DFT results

With DFT (LDA), we obtain for Ir2 Rh1 [I4/mmm, no. 139] a reflectance at a wavelength of 58.4 nm from time-dependent density functional theory of 28.0 %, a reflectance at a wavelength of 30.4 nm from time-dependent density functional theory of 2.07 %, an absorption length at 58.4 nm (TDDFT) of 3.8 nm and an absorption length at 30.4 nm (TDDFT) of 14.0 nm. With r2SCAN+rVV10, we obtain for copper(I) dicyanamide [Cmcm, no. 63] a lowest optical phonon frequency of 15 cm^-1, an ω_max(Γ) with LO–TO splitting of 2397 cm^-1, a total bandwidth of hyperbolic dispersion of 164 cm^-1 and a lowest polar phonon frequency of 43 cm^-1.